Calculated properties

Q: What does TM give for monoclinic Ni2Co4PdPt (Pm) (remark: doubtful: it includes the strain energy of another functional's geometry)?
A: The NiCo2Pd–NiCo2Pt mixing energy (P3m1 endmembers as reference) is -1.611 meV per atom.